Calculated properties

We ran MS-PBEl on a neutral Si vacancy defect (Vac_Si) (next to 4 Ge) in Ge4Si3C3 [No. 8] (vs. pure elements, 30 atoms/cell) (remark: doubtful: the cell isn't fully relaxed) and found that its E_form is -1.1 eV.
We ran GGA-PBEsol on a neutral Fe vacancy defect (Vac_Fe) (10-fold site) in YTi2Fe9 [No. 166] (vs. pure elements, 36 atoms/cell) (remark: doubtful: it relaxed to a cell whose proportions differ from the given one's by over 8%) and found that its E_form is 2.4 eV.
When a neutral Ta vacancy defect (Vac_Ta) in TaNbSi2P2 [No. 99] (vs. pure elements, 24 atoms/cell) is calculated with GGA-PBEsol, the E_form is 4.4 eV.
We ran HSE06 on a neutral Ta vacancy defect (Vac_Ta) in TaW2Mo [No. 216] (vs. pure elements, 32 atoms/cell) (remark: doubtful: it includes the strain energy of another functional's geometry) and found that its E_form is 5.1 eV.
We ran r²SCAN on a neutral Co vacancy (site 2 of 3) in Mn6Co5Pt [Immm] (24-atom cell, from the pure elements) and found that its E_form is 2.5 eV.
When a neutral Mg vacancy defect (Vac_Mg) (site 1 of 4) in Mg2CdZnO4 [No. 6] (vs. pure elements, 32 atoms/cell) is calculated with HSE06 (remark: doubtful: it includes the strain energy of another functional's geometry), the E_form is 8.7 eV.
When a neutral Co-on-Si antisite (site 2 of 3) in Ca2CoPt3Si4 [P-4m2] (30-atom cell, from the pure elements) is calculated with r²SCAN+rVV10 (remark: doubtful: it includes the strain energy of another functional's geometry), the E_form is 1.4 eV.
When neutral C at an interstitial site (C_i) in MgAu6Zn5 [No. 12] (vs. pure elements, 24 atoms/cell) is calculated with optB88-vdW (remark: doubtful: it includes the strain energy of another functional's geometry), the E_form is 3.9 eV.
We ran r²SCAN on a neutral Al vacancy (site 1 of 3) in Ti2PdAl8 [P4/mmm] (44-atom cell, from the pure elements) (remark: doubtful) and found that its E_form is 1.4 eV.
When neutral O at an interstitial site (O_i) in Al8NP7 [No. 115] (vs. pure elements, 64 atoms/cell) is calculated with HSE06 (remark: doubtful: it includes the strain energy of another functional's geometry), the E_form is -2.0 eV.
When a neutral native P interstitial (P_i) in ordered GaP0.875As0.125 [No. 42] (vs. pure elements, 32 atoms/cell) is calculated with GGA-PBEsol (remark: doubtful), the E_form is 3.4 eV.
When a neutral S vacancy (site 2 of 4) in CaB2S4 [Cc] (42-atom cell, from the pure elements) is calculated with r²SCAN+D4 (remark: doubtful: it includes the strain energy of another functional's geometry), the E_form is 3.4 eV.
When a neutral Ge vacancy defect (Vac_Ge) in MgRuIrGe [No. 216] (vs. pure elements, 32 atoms/cell) is calculated with PET-OMAD-S (machine-learned potential), the E_form is 4.7 eV.
We ran HSE06 on neutral antisite Si on the Ge sublattice (Si_Ge) (site 5 of 12) in ordered Ge0.75Si0.25 [No. 8] (Si-rich environment, 64 atoms per supercell) (remark: doubtful: it includes the strain energy of another functional's geometry) and found that its E_form is 0.0 eV.
We ran HSE06 on a neutral P vacancy defect (Vac_P) (next to 1 Ga and 3 In) in In3GaP3As [No. 38] (vs. pure elements, 32 atoms/cell) (remark: doubtful: it includes the strain energy of another functional's geometry) and found that its E_form is 2.9 eV.
We ran PET-OMat-S (machine-learned potential) on a neutral Ga vacancy defect (Vac_Ga) (site 1 of 3) in Sr3Ga3N5 [No. 2] (vs. pure elements, 44 atoms/cell) and found that its E_form is 4.8 eV.
When a neutral Ca vacancy defect (Vac_Ca) (site 2 of 2) in Ca2YAgSe4 [No. 10] (vs. pure elements, 32 atoms/cell) is calculated with GGA-PBEsol, the E_form is 4.8 eV.
When neutral antisite Mo on the Ta sublattice (Mo_Ta) (next to 6 Se) in TaMoSe3Te [No. 25] (vs. pure elements, 24 atoms/cell) is calculated with HSE06 (remark: doubtful: it includes the strain energy of another functional's geometry), the E_form is 0.7 eV.
We ran r²SCAN on a neutral N vacancy defect (Vac_N) (next to 4 Hf, 1 Ti and 1 Zr) in Hf3Zr3Ti2N8 [No. 8] (vs. pure elements, 48 atoms/cell) (remark: doubtful) and found that its E_form is 3.6 eV.
We ran MACE-MPA-0 (machine-learned potential) on neutral antisite Ni on the Pt sublattice (Ni_Pt) (next to 12 Pt) in Pt3Ni [No. 187] (Pt-rich environment, 36 atoms per supercell) and found that its E_form is -0.2 eV.
We ran r²SCAN+rVV10 on a neutral Ge vacancy (site 2 of 2) in Co2GeSi [R3] (32-atom cell, from the pure elements) (remark: doubtful: the cells may be in different spin or electronic states, so their differences needn't come from the stated change) and found that its E_form is 0.9 eV.
When a neutral Ge vacancy defect (Vac_Ge) (site 6 of 6) in Ge5Si2 [No. 44] (Ge-rich environment, 28 atoms per supercell) is calculated with GGA-PBEsol, the E_form is 2.4 eV.
We ran r²SCAN on a neutral Ti-on-Fe antisite in TiFe3C [Pm-3m] (35-atom cell, from the pure elements) and found that its E_form is 0.4 eV.
When neutral antisite As on the P sublattice (As_P) in AsP3 [No. 146] (As-rich environment, 36 atoms per supercell) is calculated with HSE06 (remark: doubtful: it includes the strain energy of another functional's geometry), the E_form is 0.1 eV.
We ran PET-OMAD-S (machine-learned potential) on neutral antisite Cu on the In sublattice (Cu_In) (next to 12 Cu and 4 In) in HfCu8In3 [No. 1] (vs. pure elements, 36 atoms/cell) and found that its E_form is 0.4 eV.
When neutral antisite Y on the Ga sublattice (Y_Ga) (5-fold site) in YGa6 [No. 125] (Ga-rich environment, 28 atoms per supercell) is calculated with GGA-PBEsol (remark: doubtful), the E_form is 3.7 eV.
We ran MACE-MPA-0 (machine-learned potential) on a neutral native As interstitial (As_i) in Ag3AsO4 [No. 2] (vs. pure elements, 32 atoms/cell) and found that its E_form is 1.4 eV.
When neutral antisite Sn on the Pb sublattice (Sn_Pb) (site 1 of 4) in Pb5Sn3S8 [No. 25] (vs. pure elements, 32 atoms/cell) is calculated with LDA (remark: doubtful: it includes the strain energy of another functional's geometry), the E_form is 0.3 eV.
We ran HSE06 on a neutral native O interstitial (O_i) in MgMoO4 [No. 63] (vs. pure elements, 36 atoms/cell) and found that its E_form is 1.5 eV.
When a neutral Co vacancy defect (Vac_Co) in Cr2Co [No. 139] (Co-rich environment, 27 atoms per supercell) is calculated with r²SCAN, the E_form is 2.4 eV.
When neutral He at an interstitial site (He_i) in In6GaAlN8 [No. 156] (vs. pure elements, 32 atoms/cell) is calculated with GGA-PBEsol, the E_form is 1.1 eV.
When neutral antisite In on the Sc sublattice (In_Sc) in Sc2In2GaN5 [No. 166] (vs. pure elements, 30 atoms/cell) is calculated with r²SCAN, the E_form is 4.7 eV.